DFT results

With r2SCAN+rVV10, we obtain for I41/amd Sn(110) on R-3m KPrTe2(0001) a minimum interfacial distance of 3.65 Å and an interfacial dipole shift of 2.06 eV.
With r2SCAN+rVV10, we obtain for hexagonal Hf(10-11)/cubic La2O3(110) a minimum interfacial distance of 2.09 Å and an interfacial dipole shift of 3.13 eV.
With r2SCAN+rVV10, we obtain for cubic LiZn(100)/rocksaline MgMoN2(10-14), lattice match 2 a minimum interfacial distance of 1.93 Å and an interfacial dipole shift of -0.418 eV.
With r2SCAN+rVV10, we obtain for Pbcn W2C(010) on I-42d CaGeN2(100) a minimum interfacial distance of 1.44 Å and an interfacial dipole shift of 1.24 eV.
Calculations on Pm-3m VTc(100) on P3121 Te(10-10) with r2SCAN+rVV10 yield a minimum interfacial distance of 2.67 Å and an interfacial dipole shift of -0.674 eV.
With r2SCAN+rVV10, we obtain for fcc Al(111)/monoclinic NiPS3(001) a minimum interfacial distance of 3.26 Å and an interfacial dipole shift of -0.598 eV.
Calculations on orthorhombic Pd2B(010)/orthorhombic SrCaSi(100) with r2SCAN+rVV10 yield a minimum interfacial distance of 2.38 Å and an interfacial dipole shift of 2.43 eV.
With r2SCAN+rVV10, we obtain for hexagonal Cr2AlC(0001)/monoclinic ScAl3N4(010) [wurtzite (11-20)] a minimum interfacial distance of 1.88 Å and an interfacial dipole shift of 1.08 eV.
With r2SCAN+rVV10, we obtain for Im-3m Ta(110) on I-42m Cu2CdGeSe4(001) a minimum interfacial distance of 2.55 Å and an interfacial dipole shift of 0.389 eV.
Calculations on Pm-3m MgAg(111) on C2/c Y2SiO5(11-1), fit 2 with r2SCAN+rVV10 yield a minimum interfacial distance of 1.95 Å and an interfacial dipole shift of 1.57 eV.
Calculations on tetragonal Mo5Si3(101)/trigonal GeO2(10-10), lattice match 3 with r2SCAN+rVV10 yield a minimum interfacial distance of 1.79 Å and an interfacial dipole shift of -0.280 eV.
With r2SCAN+rVV10, we obtain for orthorhombic Y3Ge5(001)/tetragonal InGaAs2(112) [zincblende (110)] a minimum interfacial distance of 2.46 Å and an interfacial dipole shift of -0.223 eV.
With r2SCAN+rVV10, we obtain for tetragonal VNi3(112)/trigonal SnS2(0001) a minimum interfacial distance of 2.08 Å and an interfacial dipole shift of -0.571 eV.
Calculations on tetragonal WSi2(001)/wurtzite-stannite Cu2MgSiSe4(010) with r2SCAN+rVV10 yield a minimum interfacial distance of 2.28 Å and an interfacial dipole shift of 0.325 eV.
With r2SCAN+rVV10, we obtain for trigonal Sc2C(01-11)/monoclinic Y2SiO5(10-1) a minimum interfacial distance of 2.07 Å and an interfacial dipole shift of 0.231 eV.
With r2SCAN+rVV10, we obtain for tetragonal Ni3P(100)/cubic Si(100), lattice match 2 a minimum interfacial distance of 2.24 Å and an interfacial dipole shift of 0.0453 eV.
With r2SCAN+rVV10, we obtain for fcc Rh(110)/eulytite-type Bi4Ge3O12(110) a minimum interfacial distance of 2.07 Å and an interfacial dipole shift of -0.256 eV.
With r2SCAN+rVV10, we obtain for fcc Ag(111)/orthorhombic Si2N2O(100), lattice match 3 a minimum interfacial distance of 2.24 Å and an interfacial dipole shift of -1.06 eV.
With r2SCAN+rVV10, we obtain for orthorhombic Ti9Se2(010)/cubic SrSe(100) a minimum interfacial distance of 2.74 Å and an interfacial dipole shift of 1.48 eV.
Calculations on δ-NbN(100)/anti-PbCl2-type Cs2S(001) with r2SCAN+rVV10 yield a minimum interfacial distance of 2.68 Å and an interfacial dipole shift of 1.81 eV.
Calculations on B2 HoRh(110)/cubic AlP(110) with r2SCAN+rVV10 yield a minimum interfacial distance of 2.40 Å and an interfacial dipole shift of -0.693 eV.
Calculations on cubic TiN(100)/pyrite-type RuSe2(100) with r2SCAN+rVV10 yield a minimum interfacial distance of 2.37 Å and an interfacial dipole shift of -2.22 eV.
With r2SCAN+rVV10, we obtain for P4/mmm FePt(100) on P-6m2 WC(10-10), fit 2 a minimum interfacial distance of 1.92 Å.
Calculations on C2/m CuAl(001) on P4/nmm SnO(001) with r2SCAN+rVV10 yield a minimum interfacial distance of 2.49 Å and an interfacial dipole shift of 0.612 eV.